Calculated properties

* Y3Ru2Tl (space group P4/mmm): DFT-r2SCAN mean Bader basin volume (Y) 15.6 Å³, mean Bader basin volume (Ru) 26.7 Å³, mean Bader basin volume (Tl) 32.7 Å³
* AlLiCs2P2 (space group Ibam, orthorhombic): r2SCAN + spin-orbit coupling r2SCAN gap with the coupling 1.80 eV
* TiF4 (space group P-1, triclinic): r2SCAN+rVV10 mean Bader basin volume (Ti) 6.8 Å³, mean Bader basin volume (F) 14.3 Å³
* Sc5Si2Sb2 (space group Cmce, orthorhombic): DFT-r2SCAN colour CIELAB (L*) 72, colour CIELAB (a*) 2, colour CIELAB (b*) 3, colour CIELAB (C*) 3
* C12H28Cl2CuN4O2 (space group P-1, triclinic): DFT-HSE06 theoretical least direct gap 3.17 eV
* Fr2KEuF6 (space group Fm-3m): DFT-r2SCAN volume 22.1 Å³/atom
* C7H10AgN3O3 (space group P-1): DFT-HSE06 theoretical band gap 3.72 eV
* AgSO3F (space group P2_1, monoclinic): DFT-r2SCAN elastic constant (C11) 66.0 GPa, elastic constant (C12) 40.7 GPa, elastic constant (C13) 22.3 GPa, elastic constant (C22) 62.0 GPa, elastic constant (C23) 23.2 GPa, elastic constant (C33) 27.8 GPa
* TiCuTe2 (space group P2_1/m, monoclinic): DFT-r2SCAN states at the Fermi level per eV per atom of its element (Cu 3d) 0.046, states at the Fermi level per eV per atom of its element (Ti 3d) 0.50, states at the Fermi level per eV per atom of its element (Te 5s) 0.004, states at the Fermi level per eV per atom of its element (Te 5p) 0.085
* Ga4Fe2Zr3 (space group C2/m, monoclinic): DFT-r2SCAN largest spin moment within a sphere 2.59 μB
* C12H36Cl2MoP4 (space group I-42m, tetragonal): r2SCAN+rVV10 electrons per atom (filled shells, Cl 3p) 5.6, band centre from the valence band top (filled shells, Cl 3p) -3.40 eV
* AcSbOS2 (space group P4/nmm, tetragonal): r2SCAN+rVV10 formation energy -1.89 eV/atom